Simulation summary

MACE-MPA-0 (machine-learned potential) run on orthorhombic Cd₂Zn₂Pd₄Pt₃NiSc₄ (Fmm2, no. 42) finished: formation energy per atom = -0.8 eV atom⁻¹
MACE-MPA-0 (machine-learned potential) run on monoclinic NiCo₄Ru₃Fe₂ (Pm, no. 6) finished: formation energy per atom = 0.2 eV atom⁻¹
DFT-PBEsol run on Hf2GaN (R-3m) finished: formation energy per atom = -1.2 eV atom⁻¹
mBEEF run on alpha-Li₂O (remark: doubtful: it includes the strain energy of another functional's geometry) finished: formation energy per atom = -2.1 eV atom⁻¹; vs lab value: formation enthalpy = -145 kcal/mol
DFT-HSE06 run on Au7Ag3 (C2/m) (remark: doubtful: it includes the strain energy of another functional's geometry) finished: formation energy per atom = 0.0 eV atom⁻¹
AM05 run on C11b PdTi₂ (remark: doubtful: it includes the strain energy of another functional's geometry) finished: formation energy per atom = -0.5 eV atom⁻¹
DFT-r2SCAN run on SnSiGe4C2 (Pm) finished: formation energy per atom = 0.6 eV atom⁻¹
r2SCAN+D4+SOC run on Cd2Hg2SeTe3 (P-4m2) finished: formation energy per atom = -0.4 eV atom⁻¹
MACE-MPA-0 (machine-learned potential) run on rhombohedral Al₂Ga₃P₃Sb₂ (R3m, no. 160) finished: formation energy per atom = -0.3 eV atom⁻¹
DFT-PBEsol run on NiAu3 (P4/mmm) finished: formation energy per atom = 0.0 eV atom⁻¹
r2SCAN+rVV10 run on TaNO (I41md) finished: formation energy per atom = -2.1 eV atom⁻¹
MACE-MPA-0 (machine-learned potential) run on hexagonal GaPdSc (P6̄m2, no. 187) finished: formation energy per atom = -0.8 eV atom⁻¹
DFT-HSE06 run on orthorhombic Ni₂SrBa₃H₈ (Amm2, no. 38) finished: formation energy per atom = -0.4 eV atom⁻¹
DFT-HSE06 run on Cr3Rh4 (C2/m) (remark: doubtful: it includes the strain energy of another functional's geometry) finished: formation energy per atom = 0.5 eV atom⁻¹
DFT-r2SCAN run on Co2Ni2Cu3 (R-3m) finished: formation energy per atom = 0.0 eV atom⁻¹
DFT-r2SCAN run on monoclinic BiAlO₃ (C2/m, no. 12) finished: formation energy per atom = -2.3 eV atom⁻¹